First-principles data

- tetragonal Ba3Ca4PbTe8 [I4/mmm]: PET-OMat-S (machine-learned potential) formation energy from the elements -1.48 eV/atom
- AlC3Cr2Ti2 MAX phase: OFR2 (remark: doubtful: it includes the strain energy of another functional's geometry) formation energy from the elements -0.62 eV/atom